Compound	Space group	Method	Remark	Energy of formation [eV per atom]
monoclinic Ti3Co4Al5	Pm, no. 6	SevenNet-0 (machine-learned potential)	-	-0.47
hexagonal InGaSe2	P6_3mc, no. 186	LDA	doubtful: it includes the strain energy of another functional's geometry	-0.49
Ge2Sb2Se2Te3	Cm	PBE	-	-0.11
tetragonal Nb8Ni2SnSi	P422, no. 89	LAK	doubtful: it includes the strain energy of another functional's geometry	-0.11
rhombohedral Na2TiMoO6	R3, no. 146	PBEsol	-	-2.40
tetragonal Mg3PbO4	I4mm, no. 107	LDA	-	-2.20
cubic Mg3Pt2Al	Fd-3m, no. 227	revTPSS	doubtful: it includes the strain energy of another functional's geometry	-0.74
orthorhombic RuRhCoAl3	Amm2, no. 38	r2SCAN	-	-0.83
trigonal CuInP2Se6	P-31c, no. 163	PBE+D3	doubtful: it includes the strain energy of another functional's geometry	-0.22
HfZr3N4	Imm2	r2SCAN	-	-1.89
tetragonal WTaO4	P-42_1m, no. 113	r2SCAN	doubtful: it includes the strain energy of another functional's geometry	-2.43
monoclinic SiC3O8	C2, no. 5	PBEsol	-	-1.41